Crystal	Symmetry	System	Functional	Remark	Result
rocksalt HfC(001)	Fm-3m	16.1 Å film	DFT (PBEsol)	-	average DOS within approximately ±0.2 eV of the Fermi level 0.130 states/eV per atom
Zr2Ti2VN5	Immm	-	DFT (PBE)	not the ground state	average DOS within approximately ±0.2 eV of the Fermi level 0.509 states/eV per atom; spin polarization around the Fermi energy 24.45 %; largest on-site spin moment 1.236 μ_B
PbBi	P4/mmm	-	DFT (PBEsol)	-	average DOS within approximately ±0.2 eV of the Fermi level 0.522 states/eV per atom; Fermi velocity averaged over the Fermi surface 11.20 10⁵ m/s
CaF2-type CoSi2(111)	-	9.2 Å film	DFT (r2SCAN)	-	average DOS within approximately ±0.2 eV of the Fermi level 0.637 states/eV per atom
Au	-	film with its surfaces parallel to the (111) planes, about 12 Å thick, with Pt for the outermost Au	AM05	-	average DOS within approximately ±0.2 eV of the Fermi level 0.495 states/eV per atom
LaNiBP	P4/nmm	(100) surface, 6.0 Å film	DFT (PBE)	-	average DOS within approximately ±0.2 eV of the Fermi level 0.569 states/eV per atom
VS2	P-3m1	sheet, 3 layers	DFT-LDA	-	average DOS within approximately ±0.2 eV of the Fermi level 0.678 states/eV per atom
Mg2AgSn2	I41/amd	-	DFT (PBEsol)	-	average DOS within approximately ±0.2 eV of the Fermi level 0.417 states/eV per atom
NiAuCu2In2(11-20)	P3m1	8.8 Å film	DFT (r2SCAN)	-	average DOS within approximately ±0.2 eV of the Fermi level 0.387 states/eV per atom
IrO2(110)	P4_2/mnm	16.0 Å film	RPBE	-	average DOS within approximately ±0.2 eV of the Fermi level 0.615 states/eV per atom
Mn2FeNi(110)	P4mm	3.5 Å film	DFT (PBEsol)	-	average DOS within approximately ±0.2 eV of the Fermi level 0.892 states/eV per atom; spin polarization around the Fermi energy -35.40 %; largest on-site spin moment 3.413 μ_B
hexagonal RhB	-	-	DFT (PBEsol)	-	average DOS within approximately ±0.2 eV of the Fermi level 0.129 states/eV per atom